First-principles data

- 4H-silicon carbide, N–C complex (N$_{\mathrm{C}}$–C$_{\mathrm{Si}}$), 4H polytype, charge 0, spin 1/2, on the hexagonal site of C and the quasi-cubic site of Si, about Cs symmetry, nucleus: C with 1 C at 1.57 Å and 3 Si at 1.91 to 1.93 Å, 1.57 Å from the atom with the most spin: PBEsol on HSE06 geometries isotropic ¹³C hyperfine coupling a -14.4 MHz, axial ¹³C hyperfine coupling b (A∥ = a + 2b) 1.76 MHz, net spin on the atom (in its Voronoi cell) 0.025 electrons